DFT results

r2SCAN+D3(BJ)-ATM gives a two-dimensional (2D) nanosheet of CdI2-type H<sub>2</sub>O<sub>2</sub>Zn (1 layer) a cleavage energy of 0.55 J m⁻².
r2SCAN gives the HfN<sub>2</sub>Ti<sub>3</sub> (010) surface (space group Amm2, no. 38) (6.9 Å film) a surface energy of 2.35 J m⁻².
PET-OMat-S (machine-learned potential) gives the (100) surface of YTiSi (space group P4/nmm) (6.1 Å film) a surface energy of 1.54 J m⁻².
PBE0@PBE gives a sheet of PbSeO3 (space group P21/m) (2 layers) an electron affinity (EA) of 1.98 eV.
PBEsol gives a slab cut parallel to the (101) plane of GaMn (about 9 Å thick ({111} on the underlying cubic axes), with Sn for the outermost Ga) a net spin moment of 1.32 μ_B/atom.
PBEsol gives a neutral Fe monovacancy (V<sub>Fe</sub>) in full-Heusler AlCo<sub>2</sub>Fe (32-atom cell) (remark: doubtful: the average over energy may be far from the value at the Fermi level itself, and can even change the other way) an electronic density of states near the Fermi level (within about 0.4 eV) of 0.513 states/eV per atom and a degree of spin polarisation around E<sub>F</sub> of -8.96 %.
PBEsol gives the CaCdSb<sub>2</sub>Zn (11-20) surface (space group P3m1, no. 156) (9.1 Å film) a valence band maximum below the vacuum level of 4.08 eV.
HSE06@PBE gives GeP<sub>2</sub>Si (space group Cm, no. 8) a theoretical bandgap energy of 0.81 eV.